First-principles data

According to r²SCAN, Fe3CoIr3In (space group Pmmm) (remark: doubtful: it includes the strain energy of another functional's geometry) has an energy of mixing ΔE_mix (reference states: Fe₃Ir₄In and Fe₃Co₄In, both in space group Pmmm) of -4.339 meV atom⁻¹.